WO3 [P21/c], point defect Zn_W
functional: DFT-r2SCAN
remark: this charge state isn't settled
nearest-neighbour Zn–O distance, charge state +1: 1.86 Å
displacement of Zn from the lattice site in charge state +1: 0.80 Å
nearest-neighbour Zn–O distance, charge state 0: 1.86 Å
displacement of Zn from the lattice site in charge state 0: 0.65 Å
nearest-neighbour Zn–O distance, charge state -1: 1.91 Å
displacement of Zn from the lattice site in charge state -1: 0.54 Å